Simulation summary

HSE06 run on hexagonal boron nitride, zirconium on the boron site (Zr_B) (remark: this method missed its lab check on levels) finished: spectral width of the emission at room temperature (h⁺ capture, initial q = 0) = 0.59 eV
HSE06 on r²SCAN+rVV10 geometries run on free-standing (100) slab of polar orthorhombic (Pca21) HfO2 with 6 cation layers, polar axis c, with 1 HCl taken up on each face per 25 Å² cell (remark: not checked against measurements; sensitive to the arrangement of H; the k-mesh can miss a band edge) finished: ionisation energy I (mean of top and bottom faces) = 8.40 eV, mean of the top- and bottom-surface EAs = 3.06 eV, calculated band gap (counting any surface states) = 5.34 eV
harmonic transition-state theory on optB88-vdW//rev-vdW-DF2 run on N2H4* → 2 NH2* on Cp-precovered Mo(110) (2.3 Cp/nm²), 1.75 nm² cell (remark: the same calculation in rev-vdW-DF2 missed its lab check on clean surfaces' barriers; any barrier to entering the layer is left out) finished: log10 γ (reaction probability per gas-phase collision with the surface, no blocking by the layer, 300 °C) = 0.0
r²SCAN-D4//ωB97X-D3(BJ) run on gas-phase dissociative electron attachment e⁻ + Mo(MeCp)2 → Mo(MeCp)⁻ + MeCp (remark: not checked against measurements) finished: thermodynamic threshold energy at 0 K = 4.12 eV
HSE06 on r²SCAN geometries run on amorphous oxide with a metal composition of In:Ga:Zn = 3:1:2, O atom (bonded to 2 In and 2 Zn; 3.65 Å from the defect) at an O vacancy (charge +2; the missing O was bonded to 3 In and 1 Ga; nearest metals Ga at 2.2 Å, In at 2.3 Å, In at 2.4 Å, In at 2.5 Å and Zn at 3.2 Å) (remark: such values missed their lab check; a learned potential made the glass) finished: nuclear quadrupole coupling constant C_Q of ¹⁷O = 2.66 MHz
rev-vdW-DF2//r²SCAN+rVV10 run on GaMe3 adsorbed on bare amorphous InGaZnO4, coverage 0.86 per nm², reacted: split into GaC2H6 (on O) and CH3 (on Ga), 1 Ga-C bond opened (remark: not checked against measurements; one small patch, and a learned potential made the glass; other products may be lower) finished: reactive chemisorption energy, gas-phase reference (negative = exothermic) = -2.34 eV
r²SCAN+rVV10 run on Ru(0001) (clean surface), reaction Hf(NMe2)4 → Hf(NMe2)3* + NMe2* (Hf(NMe2)4 = tetrakis(dimethylamido)hafnium) at a full inhibitor layer of diethyl sulfide (bound by Et2S → C2H5S* + C2H5*; 2.5 per nm²), less one molecule per cell,, 1.57 nm² cell (remark: the inhibitors move aside, over an unknown barrier) finished: Bader charge on the reacting Hf atom in the transition state = 2.24 e, Bader charge on the reacting N atom in the transition state = -1.08 e
RPBE-D3//r²SCAN+rVV10 run on SiH3(NMe2) adsorbed on fluorinated bixbyite In2O3(111), with 3.4 bridging F per nm², coverage 0.56 per nm², intact (remark: not checked against measurements; at best metastable, as a reacted form is lower in r2SCAN+rVV10; a bond of the surface opens) finished: adsorption energy, negative when adsorption is favourable = -0.88 eV
PBEsol run on hexagonal rhenium diboride finished: lattice parameter a = 2.8905 Å, c lattice constant = 7.4532 Å; vs lab value: a = 2.9, c = 7.478 Å (hexagonal, powder)
LDA run on few-layer WS2 (5 layers, stacking order AbA-BcB-AbA-CaC-AcA), sites lettered from the bottom, anions in capitals (remark: not checked against measurements) finished: valence-band maximum (VBM) vs. vacuum above the slab = -5.181 eV, EC − E_vac,top = -4.277 eV
B2GP-PLYP-D3(BJ)//ωB97X-D3(BJ) run on the gas-phase ion-pair formation e⁻ + S2Cl2 → SSCl⁺ + Cl⁻ + e⁻, parent molecule: disulfur dichloride (remark: not checked against measurements) finished: thermodynamic threshold energy at 0 K = 7.61 eV
rev-vdW-DF2 on r²SCAN+rVV10 geometries run on single W atom on unsupported 1H-phase MoSe2 monolayer with a pore left by removing one Mo and its full shell of six Se (remark: the same calculation in r2SCAN+rVV10 missed its lab check; the empty opening is metastable) finished: binding energy at the global-minimum site with respect to the free atom, positive if bound = 9.15 eV, transition-state energy for penetration relative to the free atom = -8.20 eV, energy of the most strongly bound site measured from the adatom state on the pristine sheet = -7.41 eV, energy difference between the penetration transition state and an adatom on the pristine sheet, positive if the transition state is higher = -6.46 eV
PBEsol run on cobalt disilicide (space group Fm-3m), fluorite-type structure, in shear on (111) along [-1-12], other stresses relaxed finished: true shear stress τ at γ = 1.4% = 0.82 GPa, true shear stress τ at γ = 3.5% = 1.95 GPa, true shear stress τ at γ = 7% = 3.58 GPa, true shear stress τ at γ = 10.5% = 4.83 GPa
ωB97X-D3(BJ) run on gaseous Si(CH2tBu)Cl3⁻, doublet, anion of: trichloro(neopentyl)silane finished: θ_max(Cl–Si–Cl) = 158 °
r2SCAN run on nickel monosilicide (space group Pnma), fluorine interstitial defect (F_i), most stable site, F next to 1 Si and 2 Ni, host Si displaced off the lattice sites finished: shortest fluorine-silicon distance = 1.64 Å, shortest fluorine-nickel distance = 2.00 Å, distance from F to the nearest ideal Si lattice site (vacant) = 0.78 Å
transition-state theory with Eckart tunneling on ωB97M-V//ωB97X-D3(BJ) run on gas-phase reaction Hf(CH3O)3Cp + B(OH)(OSiH3)2 → Hf(OB(OSiH3)2)(CH3O)3 + CpH, second reactant: a molecular model of boron's hydroxyl; surface modeled: silica (remark: not checked against measurements; another of the model's groups binds in the highest saddle, which may lie too low; part of the path wasn't followed, so the barrier may be higher) finished: log₁₀ of the rate coefficient in cm³ molecule⁻¹ s⁻¹ at 100 °C in the high-pressure limit = -23.2, log₁₀ of the rate coefficient in cm³ molecule⁻¹ s⁻¹ at 200 °C in the high-pressure limit = -22.0, log₁₀ of the rate coefficient in cm³ molecule⁻¹ s⁻¹ at 300 °C in the high-pressure limit = -21.1, log₁₀ of the rate coefficient in cm³ molecule⁻¹ s⁻¹ at 400 °C in the high-pressure limit = -20.4
PBEsol run on amorphous SiO2 surface model (OH coverage = 4.1 nm⁻²), band of the umbrella of CH3 bonded to C (2 modes per cell) at the reacting site after the step O-H* + O-Hf(NEtMe)3* → (O)2Hf(NEtMe)2* + HNEtMe (earlier: Hf(NEtMe)4 binds at O-H and loses NEtMe as HNEtMe), 1.5 nm² cell (remark: such values missed their lab check in r2SCAN+rVV10; one small patch, and a learned potential made the glass; the product may have lower forms) finished: intensity-weighted average harmonic wavenumber = 1330 cm⁻¹
r²SCAN+rVV10 run on (01-12) surface of α-AlF3 at its hexacoordinate site, ligand transfer F* + AlCl(CH3)2 → Cl* + AlF(CH3)2, which hands Cl to a top Al atom (originally bonded to 6 F), 1.92 nm² cell (remark: this method missed its lab check on barriers; a higher saddle may lie on the way; a lower path may exist) finished: energy barrier from the adsorbed state = 1.28 eV, transition state energy with respect to the separated reactants = -0.95 eV, reverse barrier height referenced to the adsorbed products = 1.79 eV, overall activation energy with desorption included, taken as the largest climb from any state to a later one = 2.87 eV
scalar-relativistic LDA run on isolated neutral Pd–Te atom pair, lowest electronic state found, relative to the separate atoms (remark: not checked against measurements) finished: E_int at R = 1.4 Å = 41.54 eV, E_int at R = 1.5 Å = 24.85 eV, E_int at R = 1.6 Å = 14.11 eV, E_int at R = 1.8 Å = 2.741 eV, E_int at R = 2 Å = -1.787 eV, E_int at R = 2.2 Å = -3.311 eV
rev-vdW-DF2 run on Ni_Ti defect 1.8 Å beneath the Si-terminated (111) surface of C54-TiSi2, axes a < b < c (remark: the clean surface is partly reconstructed) finished: Ni height above the topmost atoms of the clean surface = -2.28 Å, Ni offset from the lattice site = 0.52 Å, distance between Ni and the closest Si atom = 2.34 Å, partial charge on Ni from Bader analysis = -0.32 e, greatest distance moved by a host atom = 0.27 Å
r²SCAN-D4/SMD//B3LYP-D4 run on acid hydrolysis of the Si–N bond in the silicon nitride cluster model Si(NH2)F2-N(SiH3)2 by H3O⁺ in aqueous solution, 3 further explicit waters, etchant at 1 mol/L, associative path (remark: this method missed its lab check) finished: fourth transition-state free energy with respect to infinitely separated reactants (silicon–nitrogen bond cleavage, 25 °C) = 10.0 kJ mol⁻¹, ΔG(separated reactants → product complex) at 25 °C = -52.6 kJ mol⁻¹
transition-state theory on HSE06-D3(BJ)//r²SCAN+rVV10 run on hydroxylated (-111) surface of monoclinic ZrO2, with 4.5 bridging OH groups per nm², bis(cyclopentadienyl)ruthenium adsorbed, 1.33 nm² cell, gas at 10 Pa (remark: not checked against measurements) finished: lg θeq for molecular adsorption at 250 °C, with no reactions considered = -3.3
LC-ωPBE-D3(BJ)/SMD//B3LYP-D4 with no outer waters run on anation of [MoF5(H2O)]⁻ by F⁻ to [MoF6]²⁻ in aqueous media (leaving group H2O) (remark: the same calculation in ωB97M-V/SMD missed its lab check; the method's mean absolute error on like measurements is 8.8 log units) finished: log K for binding at 25 °C = 13.8
r²SCAN ΔSCF run on a-HfO2 between two TiN(001) contacts (5.2 extra O/nm²), O atom (bonded to 2 Hf at 1.95 to 1.96 Å with an angle of 141°; 4.5 Å into the amorphous HfO2 from the electrode's outer plane) in a stack (remark: atoms' shifts narrowly missed their lab check; one small model of the interface; the stack has a lower, rebuilt form; the shift's zero is unsure by a few tenths of an eV) finished: O 1s binding energy shift relative to the average in amorphous HfO2 at 3 to 5.5 Å from the metal = -0.61 eV